Q: What does r2SCAN meta-GGA give for an O atom (bonded to 1 Ga and 2 Zn; 3.74 Å from the defect) at an O vacancy holding one H (charge +1; as H on metal; the missing O was bonded to 3 In; nearest metals In at 1.9 Å, In at 2.1 Å, In at 2.1 Å, Zn at 3.2 Å and Zn at 3.4 Å) in low-density amorphous InGaZnO4 (4.75 g/cm³) (remark: not checked against measurements; a learned potential made the glass; without the cell's charged background, about 0.2 eV higher per unit of positive charge; with the core hole its sign may differ)?
A: The initial-state O 1s binding-energy shift (relative to its element's mean in the defect-free film) is -0.31 eV and the initial-state O 1s binding-energy shift (relative to the same atom without the defect) is 0.09 eV.